| compound | symmetry | case | theory | remark | result |
|---|---|---|---|---|---|
| LaMg₂NbN₄ | Pmn2₁ | conduction-band electrons | r2SCAN with spin–orbit coupling | - | Seebeck coefficient at 600 K and a carrier concentration of 1e+18 cm⁻³ -545 uV/K; Seebeck coefficient at 600 K and a carrier concentration of 1e+19 cm⁻³ -348 uV/K; Seebeck coefficient at 600 K and a carrier concentration of 1e+20 cm⁻³ -166 uV/K; Seebeck coefficient at 600 K and a carrier concentration of 1e+21 cm⁻³ -85 uV/K |
| paralstonite BaCa(CO₃)₂ | - | conduction-band electrons | r2SCAN with spin–orbit coupling | - | Seebeck coefficient at 600 K and a carrier concentration of 1e+18 cm⁻³ -591 uV/K; Seebeck coefficient at 600 K and a carrier concentration of 1e+19 cm⁻³ -394 uV/K; Seebeck coefficient at 600 K and a carrier concentration of 1e+20 cm⁻³ -204 uV/K; Seebeck coefficient at 600 K and a carrier concentration of 1e+21 cm⁻³ -53 uV/K |
| InGaN2 | Pmc21 | holes | HSE06 with spin–orbit coupling | - | Seebeck coefficient at 600 K and a carrier concentration of 1e+18 cm⁻³ 640 uV/K; Seebeck coefficient at 600 K and a carrier concentration of 1e+19 cm⁻³ 444 uV/K; Seebeck coefficient at 600 K and a carrier concentration of 1e+20 cm⁻³ 260 uV/K; Seebeck coefficient at 600 K and a carrier concentration of 1e+21 cm⁻³ 129 uV/K |
| LaTiSbO₆ | P312 | hole-type charge carriers | r2SCAN with spin–orbit coupling | The holes are so heavy that they may hop rather than move in bands, which the calculation assumes | Seebeck coefficient at 600 K and a carrier concentration of 1e+18 cm⁻³ 876 uV/K; Seebeck coefficient at 600 K and a carrier concentration of 1e+19 cm⁻³ 678 uV/K; Seebeck coefficient at 600 K and a carrier concentration of 1e+20 cm⁻³ 479 uV/K; Seebeck coefficient at 600 K and a carrier concentration of 1e+21 cm⁻³ 281 uV/K |
| CaTiTeO6 | P-31c | holes | r2SCAN with spin–orbit coupling | The holes are so heavy that they may hop rather than move in bands, which the calculation assumes | Seebeck coefficient at 600 K and a carrier concentration of 1e+18 cm⁻³ 858 uV/K; Seebeck coefficient at 600 K and a carrier concentration of 1e+19 cm⁻³ 660 uV/K; Seebeck coefficient at 600 K and a carrier concentration of 1e+20 cm⁻³ 462 uV/K; Seebeck coefficient at 600 K and a carrier concentration of 1e+21 cm⁻³ 262 uV/K |
| Ca₆TeSe₅ | C2/m | conduction-band electrons | r2SCAN with spin–orbit coupling | - | Seebeck coefficient at 600 K and a carrier concentration of 1e+18 cm⁻³ -584 uV/K; Seebeck coefficient at 600 K and a carrier concentration of 1e+19 cm⁻³ -387 uV/K; Seebeck coefficient at 600 K and a carrier concentration of 1e+20 cm⁻³ -197 uV/K; Seebeck coefficient at 600 K and a carrier concentration of 1e+21 cm⁻³ -57 uV/K |
| Sr₆ScGa(BO₃)₆ | R3̄ | conduction-band electrons | r2SCAN with spin–orbit coupling | The electrons are so heavy that they may hop rather than move in bands, which the calculation assumes | Seebeck coefficient at 600 K and a carrier concentration of 1e+18 cm⁻³ -806 uV/K; Seebeck coefficient at 600 K and a carrier concentration of 1e+19 cm⁻³ -608 uV/K; Seebeck coefficient at 600 K and a carrier concentration of 1e+20 cm⁻³ -409 uV/K; Seebeck coefficient at 600 K and a carrier concentration of 1e+21 cm⁻³ -205 uV/K |
| Ca₃Ga₂O₆ | I4/mmm | conduction-band electrons | HSE06 with spin–orbit coupling | - | Seebeck coefficient at 600 K and a carrier concentration of 1e+18 cm⁻³ -490 uV/K; Seebeck coefficient at 600 K and a carrier concentration of 1e+19 cm⁻³ -295 uV/K; Seebeck coefficient at 600 K and a carrier concentration of 1e+20 cm⁻³ -126 uV/K |
| Y₃Ga₅TiO₁₄ | P321 | hole-type charge carriers | HSE06 with spin–orbit coupling | - | Seebeck coefficient at 600 K and a carrier concentration of 1e+18 cm⁻³ 743 uV/K; Seebeck coefficient at 600 K and a carrier concentration of 1e+19 cm⁻³ 545 uV/K; Seebeck coefficient at 600 K and a carrier concentration of 1e+20 cm⁻³ 347 uV/K; Seebeck coefficient at 600 K and a carrier concentration of 1e+21 cm⁻³ 160 uV/K |
| Sb₂Te₃ | P3̄m1 | conduction-band electrons | r2SCAN with spin–orbit coupling | The undoped crystal's own electrons and holes change the coefficient by 10 μV/K or more up to 10¹⁸ per cm³ at 300 K, up to 10¹⁹ at 600 K and up to 10²⁰ at 900 K, and the second set's often at heavier doping and lower temperature too. Those values hang on the gap, and on giving electrons and holes the same relaxation time. r2SCAN usually makes a gap too narrow. HSE06 gives these bands a gap of 0.16 eV | Seebeck coefficient at 600 K and a carrier concentration of 1e+18 cm⁻³ -32 uV/K; Seebeck coefficient at 600 K and a carrier concentration of 1e+19 cm⁻³ -174 uV/K; Seebeck coefficient at 600 K and a carrier concentration of 1e+20 cm⁻³ -120 uV/K; Seebeck coefficient at 600 K and a carrier concentration of 1e+21 cm⁻³ -98 uV/K |
| In4Sn3O12 | P1 | electrons | r2SCAN with spin–orbit coupling | - | Seebeck coefficient at 600 K and a carrier concentration of 1e+18 cm⁻³ -376 uV/K; Seebeck coefficient at 600 K and a carrier concentration of 1e+19 cm⁻³ -189 uV/K; Seebeck coefficient at 600 K and a carrier concentration of 1e+20 cm⁻³ -59 uV/K |
| CdCl₂ | R3̄m | hole-type charge carriers | HSE06 with spin–orbit coupling | - | Seebeck coefficient at 600 K and a carrier concentration of 1e+18 cm⁻³ 860 uV/K; Seebeck coefficient at 600 K and a carrier concentration of 1e+19 cm⁻³ 662 uV/K; Seebeck coefficient at 600 K and a carrier concentration of 1e+20 cm⁻³ 463 uV/K; Seebeck coefficient at 600 K and a carrier concentration of 1e+21 cm⁻³ 266 uV/K |
| Cu₂CdGeTe₂S₂ | Fmm2 | hole-type charge carriers | HSE06 with spin–orbit coupling | - | Seebeck coefficient at 600 K and a carrier concentration of 1e+18 cm⁻³ 597 uV/K; Seebeck coefficient at 600 K and a carrier concentration of 1e+19 cm⁻³ 404 uV/K; Seebeck coefficient at 600 K and a carrier concentration of 1e+20 cm⁻³ 234 uV/K; Seebeck coefficient at 600 K and a carrier concentration of 1e+21 cm⁻³ 107 uV/K |
| BaGaSbO₅ | C2/c | conduction-band electrons | HSE06 with spin–orbit coupling | - | Seebeck coefficient at 600 K and a carrier concentration of 1e+18 cm⁻³ -444 uV/K; Seebeck coefficient at 600 K and a carrier concentration of 1e+19 cm⁻³ -251 uV/K; Seebeck coefficient at 600 K and a carrier concentration of 1e+20 cm⁻³ -92 uV/K |
| As4Se3 | R-3m | holes | r2SCAN with spin–orbit coupling | The undoped crystal's own electrons and holes change the coefficient by 10 μV/K or more up to 10¹⁹ per cm³ at 300 K, up to 10²⁰ at 600 K and up to 10²⁰ at 900 K, and the second set's often at heavier doping and lower temperature too. Those values, of which some even have their sign reversed, hang on the gap, and on giving electrons and holes the same relaxation time. r2SCAN usually makes a gap too narrow. HSE06 gives these bands a gap of 0.14 eV | Seebeck coefficient at 600 K and a carrier concentration of 1e+18 cm⁻³ -21 uV/K; Seebeck coefficient at 600 K and a carrier concentration of 1e+19 cm⁻³ 11 uV/K; Seebeck coefficient at 600 K and a carrier concentration of 1e+20 cm⁻³ 96 uV/K; Seebeck coefficient at 600 K and a carrier concentration of 1e+21 cm⁻³ 26 uV/K |
| Ba₂OI₂ | Ibam | conduction-band electrons | r2SCAN with spin–orbit coupling | - | Seebeck coefficient at 600 K and a carrier concentration of 1e+18 cm⁻³ -506 uV/K; Seebeck coefficient at 600 K and a carrier concentration of 1e+19 cm⁻³ -310 uV/K; Seebeck coefficient at 600 K and a carrier concentration of 1e+20 cm⁻³ -132 uV/K |
| Ag2CdI4 | I-42m | holes | HSE06 with spin–orbit coupling | - | Seebeck coefficient at 600 K and a carrier concentration of 1e+18 cm⁻³ 623 uV/K; Seebeck coefficient at 600 K and a carrier concentration of 1e+19 cm⁻³ 426 uV/K; Seebeck coefficient at 600 K and a carrier concentration of 1e+20 cm⁻³ 238 uV/K; Seebeck coefficient at 600 K and a carrier concentration of 1e+21 cm⁻³ 89 uV/K |
| SrPt₄As₆ | C2/c | conduction-band electrons | HSE06 with spin–orbit coupling | - | Seebeck coefficient at 600 K and a carrier concentration of 1e+18 cm⁻³ -401 uV/K; Seebeck coefficient at 600 K and a carrier concentration of 1e+19 cm⁻³ -304 uV/K; Seebeck coefficient at 600 K and a carrier concentration of 1e+20 cm⁻³ -132 uV/K; Seebeck coefficient at 600 K and a carrier concentration of 1e+21 cm⁻³ -41 uV/K |
| Zr2Ni2GaSb | I-42d | holes | r2SCAN with spin–orbit coupling | The undoped crystal's own electrons and holes change the coefficient by 10 μV/K or more up to 10¹⁸ per cm³ at 600 K and up to 10²⁰ at 900 K, and the second set's often at heavier doping and lower temperature too. Those values, of which some even have their sign reversed, hang on the gap, and on giving electrons and holes the same relaxation time. HSE06 gives these bands a gap of 0.71 eV | Seebeck coefficient at 600 K and a carrier concentration of 1e+18 cm⁻³ 380 uV/K; Seebeck coefficient at 600 K and a carrier concentration of 1e+19 cm⁻³ 568 uV/K; Seebeck coefficient at 600 K and a carrier concentration of 1e+20 cm⁻³ 377 uV/K; Seebeck coefficient at 600 K and a carrier concentration of 1e+21 cm⁻³ 186 uV/K |
| NbO2 | P21/c | electrons | HSE06 with spin–orbit coupling | - | Seebeck coefficient at 600 K and a carrier concentration of 1e+18 cm⁻³ -645 uV/K; Seebeck coefficient at 600 K and a carrier concentration of 1e+19 cm⁻³ -448 uV/K; Seebeck coefficient at 600 K and a carrier concentration of 1e+20 cm⁻³ -257 uV/K; Seebeck coefficient at 600 K and a carrier concentration of 1e+21 cm⁻³ -107 uV/K |
| AgPt₂S₄ | P2/m | conduction-band electrons | HSE06 with spin–orbit coupling | - | Seebeck coefficient at 600 K and a carrier concentration of 1e+18 cm⁻³ -557 uV/K; Seebeck coefficient at 600 K and a carrier concentration of 1e+19 cm⁻³ -361 uV/K; Seebeck coefficient at 600 K and a carrier concentration of 1e+20 cm⁻³ -181 uV/K; Seebeck coefficient at 600 K and a carrier concentration of 1e+21 cm⁻³ -70 uV/K |
| SbO2 | Pnna | electrons | r2SCAN with spin–orbit coupling | - | Seebeck coefficient at 600 K and a carrier concentration of 1e+18 cm⁻³ -609 uV/K; Seebeck coefficient at 600 K and a carrier concentration of 1e+19 cm⁻³ -411 uV/K; Seebeck coefficient at 600 K and a carrier concentration of 1e+20 cm⁻³ -218 uV/K; Seebeck coefficient at 600 K and a carrier concentration of 1e+21 cm⁻³ -65 uV/K |
| delafossite CuGaO₂ | R3̄m | conduction-band electrons | r2SCAN with spin–orbit coupling | - | Seebeck coefficient at 600 K and a carrier concentration of 1e+18 cm⁻³ -495 uV/K; Seebeck coefficient at 600 K and a carrier concentration of 1e+19 cm⁻³ -299 uV/K; Seebeck coefficient at 600 K and a carrier concentration of 1e+20 cm⁻³ -125 uV/K |
| ScSbO₄ | Cmmm | conduction-band electrons | r2SCAN with spin–orbit coupling | - | Seebeck coefficient at 600 K and a carrier concentration of 1e+18 cm⁻³ -462 uV/K; Seebeck coefficient at 600 K and a carrier concentration of 1e+19 cm⁻³ -268 uV/K; Seebeck coefficient at 600 K and a carrier concentration of 1e+20 cm⁻³ -105 uV/K |